First-principles data

Sr2AgGa [Amm2], (010) surface, 6.8 Å film
functional: PBEsol
density of states within about 0.2 eV of the Fermi energy: 0.858 states/eV per atom

NiCu$_2$Al [R3m, No. 160]
functional: HSE06
density of states within about 0.2 eV of the Fermi energy: 0.258 states/eV per atom
average Fermi velocity: 8.642 10⁵ m/s

SrIrIn$_2$, film, in (001) orientation,, thickness ≈ 8 Å, Al substituted for the outermost In
functional: rMS-RPBEl
density of states within about 0.2 eV of the Fermi energy: 0.482 states/eV per atom

GeSi3C [R-3m]
functional: r2SCAN
density of states within about 0.2 eV of the Fermi energy: 0.045 states/eV per atom